Computed values

a-InGaO (In:Ga = 1:2), O atom (bonded to 1 In and 2 Ga; 2.92 Å from the defect) at an O vacancy (charge 0; the missing O was bonded to 1 In and 2 Ga; nearest metals Ga at 1.6 Å, In at 1.7 Å, Ga at 1.9 Å, Ga at 3.0 Å and Ga at 3.4 Å)
functional: LAK on r²SCAN geometries
remark: such values missed their lab check; a learned potential made the glass
¹⁷O quadrupolar coupling constant C_Q: 5.05 MHz

a-Ga2O3, O atom (bonded to 3 Ga at 1.79 to 1.93 Å), quenched structure 7, no defects
functional: HSE06 on r²SCAN geometries
remark: such values missed their lab check; a learned potential made the glass; the sign means little, as η is near 1
¹⁷O quadrupolar coupling constant C_Q: -4.74 MHz

amorphous In-Ga-Zn-O (In:Ga:Zn = 5:1:3), O atom (bonded to 3 In and 1 Zn; to 2 In and 1 Zn without the defect; 2.77 Å from the defect) at an O vacancy holding one H (charge +1; as H on metal; the missing O was bonded to 2 In and 2 Zn; nearest metals In at 1.9 Å, Zn at 2.0 Å, Zn at 2.4 Å, In at 2.6 Å and Ga at 3.5 Å)
functional: DFT-r2SCAN
remark: such values missed their lab check; a learned potential made the glass
¹⁷O quadrupolar coupling constant C_Q: 1.96 MHz
EFG asymmetry parameter η: 0.10

amorphous Ga-Zn oxide (Ga:Zn = 2:1), O atom (bonded to 3 Ga; 3.17 Å from the defect) at an O vacancy (charge 0; the missing O was bonded to 2 Ga and 1 Zn; nearest metals Ga at 1.5 Å, Ga at 1.7 Å, Zn at 2.6 Å, Zn at 3.2 Å and Ga at 3.6 Å)
functional: HSE06 on r²SCAN geometries
remark: such values missed their lab check; a learned potential made the glass; the sign means little, as η is near 1
¹⁷O quadrupolar coupling constant C_Q: 5.62 MHz

a-InZnO (In:Zn = 1:5), O atom (bonded to 1 In and 3 Zn at 2.02 to 2.23 Å), quenched structure 3, no defects
functional: HSE06 on r²SCAN geometries
remark: such values missed their lab check; a learned potential made the glass
¹⁷O quadrupolar coupling constant C_Q: 2.71 MHz

amorphous Ga-Zn oxide (Ga:Zn = 1:2), O atom (bonded to 3 Zn at 1.85 to 1.89 Å), defect-free, quenched sample 7
functional: DFT-r2SCAN
remark: such values missed their lab check; a learned potential made the glass
¹⁷O quadrupolar coupling constant C_Q: 3.88 MHz
EFG asymmetry parameter η: 0.29

amorphous In-Ga-Zn-O (In:Ga:Zn = 3:2:1), O atom (bonded to 1 In, 1 Ga and 1 Zn at 1.95 to 2.15 Å), quenched structure 4, no defects
functional: HSE06 on r²SCAN geometries
remark: such values missed their lab check; a learned potential made the glass
¹⁷O quadrupolar coupling constant C_Q: 3.63 MHz

amorphous Ga-Zn oxide (Ga:Zn = 5:1), O atom (bonded to 2 Ga and 1 Zn; 3.83 Å from the defect) at an O vacancy (charge 0; the missing O was bonded to 3 Ga; nearest metals Ga at 1.5 Å, Ga at 1.5 Å, Ga at 2.0 Å, Ga at 3.2 Å and Zn at 3.3 Å)
functional: DFT-r2SCAN
remark: such values missed their lab check; a learned potential made the glass; the sign means little, as η is near 1
¹⁷O quadrupolar coupling constant C_Q: -5.47 MHz
EFG asymmetry parameter η: 1

a-InGaO (In:Ga = 1:1), O atom (of a hydroxyl; neighbours Ga at 2.10 Å (which has 5 O), In at 2.19 Å (6 O), In at 2.28 Å (6 O); H at 0.975 Å; 0.98 Å from the defect) at interstitial H (charge +1; as a hydroxyl; nearest metals In at 2.5 Å, Ga at 2.7 Å, In at 2.7 Å, In at 2.8 Å and Ga at 2.9 Å)
functional: HSE06 on r²SCAN geometries
remark: such values missed their lab check; a learned potential made the glass
¹⁷O quadrupolar coupling constant C_Q: -5.32 MHz
EFG asymmetry parameter η: 0.60

amorphous In-Zn oxide (In:Zn = 2:1), O atom (bonded to 4 In at 2.10 to 2.26 Å), defect-free, quenched sample 6
functional: HSE06 on r²SCAN geometries
remark: such values missed their lab check; a learned potential made the glass
¹⁷O quadrupolar coupling constant C_Q: 4.08 MHz

amorphous In-Ga-Zn oxide (In:Ga:Zn = 2:3:1), O atom (bonded to 2 Ga and 1 Zn at 1.84 to 2.14 Å), defect-free, quenched sample 4
functional: HSE06 on r²SCAN geometries
remark: such values missed their lab check; a learned potential made the glass
¹⁷O quadrupolar coupling constant C_Q: 3.95 MHz

amorphous In-Ga-Zn-O (In:Ga:Zn = 10:1:1), O atom (bonded to 3 In and 1 Ga at 1.82 to 2.46 Å), quenched structure 6, no defects
functional: HSE06 on r²SCAN geometries
remark: such values missed their lab check; a learned potential made the glass; the sign means little, as η is near 1
¹⁷O quadrupolar coupling constant C_Q: -2.95 MHz

amorphous In-Ga-Zn-O (In:Ga:Zn = 1:4:1), O atom (of a hydroxyl; neighbours Ga at 1.87 Å (which has 4 O), In at 2.37 Å (6 O); H at 0.970 Å; 0.97 Å from the defect) at interstitial H (charge -1; as a hydroxyl; nearest metals Ga at 2.4 Å, In at 2.7 Å, Ga at 3.0 Å, Ga at 3.3 Å and Ga at 3.4 Å)
functional: HSE06 on r²SCAN geometries
remark: such values missed their lab check; a learned potential made the glass; metals trap two of the electrons, and in HSE06 such forms are almost never as stable as charge +1; includes a lasting rearrangement of the glass; the sign means little, as η is near 1
¹⁷O quadrupolar coupling constant C_Q: 6.40 MHz
EFG asymmetry parameter η: 0.99

amorphous In-Ga-Zn-O (In:Ga:Zn = 2:1:3), O atom (bonded to 1 In and 3 Zn; 2.61 Å from the defect) at an O vacancy holding one H (charge -1; as H on metal; the missing O was bonded to 1 In and 2 Zn; nearest metals Zn at 1.2 Å, In at 1.8 Å, Zn at 2.0 Å, Zn at 3.2 Å and Zn at 3.3 Å)
functional: DFT-r2SCAN
remark: such values missed their lab check; a learned potential made the glass; it may ionize in a larger cell; metals trap two of the electrons, and in HSE06 such forms are almost never as stable as charge +1
¹⁷O quadrupolar coupling constant C_Q: -2.75 MHz
EFG asymmetry parameter η: 0.76

amorphous In-Ga-Zn-O (In:Ga:Zn = 1:1:2), O atom (bonded to 1 In and 3 Zn; 3.26 Å from the defect) at an O vacancy with one H 3.1 Å away (charge -1; as H on metal; the missing O was bonded to 1 In, 1 Ga and 2 Zn; the metals nearest to the vacant site are In at 1.7 Å, In at 2.1 Å, Zn at 2.2 Å, Ga at 2.7 Å and Zn at 3.2 Å)
functional: DFT-r2SCAN
remark: such values missed their lab check; a learned potential made the glass; metals trap two of the electrons, and in HSE06 such forms are almost never as stable as charge +1; includes a lasting rearrangement of the glass
¹⁷O quadrupolar coupling constant C_Q: -0.95 MHz
EFG asymmetry parameter η: 0.80

amorphous In-Ga-Zn-O (In:Ga:Zn = 1:3:6), O atom (bonded to 1 Ga and 2 Zn at 1.82 to 1.94 Å), quenched structure 7, no defects
functional: HSE06 on r²SCAN geometries
remark: such values missed their lab check; a learned potential made the glass; the sign means little, as η is near 1
¹⁷O quadrupolar coupling constant C_Q: -3.16 MHz

a-InZnO (In:Zn = 5:1), O atom (bonded to 3 In; to 4 In without the defect; 2.52 Å from the defect) at interstitial H (charge -1; as H on metal; nearest metals In at 1.7 Å, In at 2.5 Å, In at 3.1 Å, In at 3.3 Å and In at 3.4 Å)
functional: DFT-r2SCAN
remark: such values missed their lab check; a learned potential made the glass; usually not the lowest form at this charge; includes a lasting rearrangement of the glass
¹⁷O quadrupolar coupling constant C_Q: 5.25 MHz
EFG asymmetry parameter η: 0.66

a-InZnO (In:Zn = 1:2), O atom (bonded to 2 In and 2 Zn; 2.75 Å from the defect) at interstitial H (charge -1; as H on metal; nearest metals Zn at 1.6 Å, In at 1.8 Å, Zn at 2.3 Å, Zn at 3.3 Å and In at 3.4 Å)
functional: DFT-r2SCAN
remark: such values missed their lab check; a learned potential made the glass; usually not the lowest form at this charge
¹⁷O quadrupolar coupling constant C_Q: -3.89 MHz
EFG asymmetry parameter η: 0.88

amorphous In-Ga oxide (In:Ga = 2:1), O atom (bonded to 3 In; 3.80 Å from the defect) at an O vacancy holding two H (charge 0; as two H on metals; the missing O was bonded to 2 In and 1 Ga; nearest metals Ga at 1.9 Å, In at 2.0 Å, In at 2.1 Å, In at 3.4 Å and In at 3.8 Å)
functional: LAK on r²SCAN geometries
remark: such values missed their lab check; a learned potential made the glass; the structure isn't a minimum in HSE06; includes a lasting rearrangement of the glass
¹⁷O quadrupolar coupling constant C_Q: 5.07 MHz

amorphous In-Ga-Zn oxide (In:Ga:Zn = 2:1:1), O atom (bonded to 1 Ga and 3 Zn; 2.47 Å from the defect) at an O vacancy holding one H (charge -1; as H on metal; the missing O was bonded to 1 Ga and 2 Zn; nearest metals Zn at 1.6 Å, Ga at 1.6 Å, Zn at 2.6 Å, Zn at 2.7 Å and Zn at 3.4 Å)
functional: DFT-r2SCAN
remark: such values missed their lab check; a learned potential made the glass; it may ionize in a larger cell; metals trap two of the electrons, and in HSE06 such forms are almost never as stable as charge +1
¹⁷O quadrupolar coupling constant C_Q: 4.04 MHz
EFG asymmetry parameter η: 0.76

a-InGaO (In:Ga = 3:1), O atom (bonded to 3 In and 1 Ga; 3.93 Å from the defect) at an O vacancy holding one H (charge +1; as H on metal; the missing O was bonded to 3 In and 1 Ga; nearest metals In at 2.0 Å, In at 2.1 Å, Ga at 2.1 Å, In at 2.7 Å and Ga at 3.7 Å)
functional: DFT-r2SCAN
remark: such values missed their lab check; a learned potential made the glass
¹⁷O quadrupolar coupling constant C_Q: -2.27 MHz
EFG asymmetry parameter η: 0.19

amorphous In-Ga-Zn oxide (In:Ga:Zn = 1:2:1), O atom (bonded to 1 In, 1 Ga and 1 Zn at 1.82 to 2.12 Å), defect-free, quenched sample 7
functional: HSE06 on r²SCAN geometries
remark: such values missed their lab check; a learned potential made the glass
¹⁷O quadrupolar coupling constant C_Q: 4.67 MHz

a-In2O3, O atom (bonded to 3 In; 2.68 Å from the defect) at an O vacancy holding two H (charge 0; as two H on metals; the missing O was bonded to 4 In; nearest metals In at 2.1 Å, In at 2.2 Å, In at 2.4 Å, In at 2.9 Å and In at 3.9 Å)
functional: LAK on r²SCAN geometries
remark: such values missed their lab check; a learned potential made the glass
¹⁷O quadrupolar coupling constant C_Q: 4.91 MHz

amorphous In-Ga-Zn-O (In:Ga:Zn = 4:1:1), O atom (bonded to 3 In and 1 Zn; 3.64 Å from the defect) at an O vacancy (charge +2; the missing O was bonded to 2 In and 1 Ga; nearest metals Ga at 2.2 Å, In at 2.3 Å, In at 2.4 Å, Zn at 3.0 Å and In at 3.0 Å)
functional: HSE06 on r²SCAN geometries
remark: such values missed their lab check; a learned potential made the glass; includes a lasting rearrangement of the glass
¹⁷O quadrupolar coupling constant C_Q: 3.21 MHz